hybrid DFT (HSE06) gives BaZnOTe (P3m1) a volume of 26 Å³/atom. SevenNet-l3i5 (machine-learned potential) gives intermetallic MoPt2Ag (P4/mmm) a bulk modulus of 179 GPa. hybrid DFT (HSE06) predicts that SrCa3Zn2 (P4mm) has a theoretical band gap of 0.0 eV. DFT (PBEsol) predicts that HgGe2Sn2Te5 (Imm2) has a volume of 28 Å³/atom. DFT (PBEsol) predicts that intermetallic CuYIn (P63/mmc) has a volume of 21 Å³/atom. MACE-MPA-0 (machine-learned potential) predicts that Cs3BS2O (Pm) has an elastic Debye temperature of 82.07 K. hybrid DFT (HSE06) predicts that In2AlBSb4 (Amm2) (remark: without LO-TO splitting) has a highest zone-center phonon of 489 cm-1. DFT (PBEsol) predicts that ordered Hg0.5Zn0.5Te (P-4m2) has a lowest optical phonon at the zone centre (negative if imaginary) of 34.42 cm⁻¹, a mean lattice thermal conductivity at 300 K of 2.388 W/(m K), a lattice thermal conductivity across the c axis at 300 K of 2.638 W/(m K), a lattice thermal conductivity along the c axis at 300 K of 1.890 W/(m K) and a mean lattice thermal conductivity at 300 K with a single isotope of each element of 2.410 W/(m K). DFT (r2SCAN) predicts that the tin cadmium zinc telluride Sn2Cd2ZnTe5 (R3m) (remark: without LO-TO splitting) has a highest zone-center phonon of 162 cm-1. hybrid DFT (HSE06) predicts that Sr2Ca2Sb2S (I4/mmm) (on the lattice of Sr2Ca2Bi2S) has a theoretical smallest direct gap of 1.724 eV. PET-OMat-S (machine-learned potential) gives intermetallic Al5Ni (P4/mmm) a volume of 15 Å³/atom. DFT (PBEsol) predicts that intermetallic NbVRh4Sn2 (Cmmm) (remark: not the ground state) has a density of states within about 0.4 eV of the Fermi level of 0.711 states/eV per atom, a spin polarisation near the Fermi level of 35.51 %, a shear modulus (Hill average) of 82.28 GPa, a Young's modulus (Hill average) of 218.9 GPa, a highest zone-centre vibration of the computed cell of 256.7 cm⁻¹ and a largest spin moment on one atom of 1.433 μB.